First-principles data

Compound; Symmetry; System; Theory; Largest on-site spin moment [μB]
NbAs₂; C2/m, no. 12; Cr replacing Nb (CrNb), Cr doping level: 16.7%; TM; 1.657
VInF3; Pm-3m; -; r²SCAN; 2.413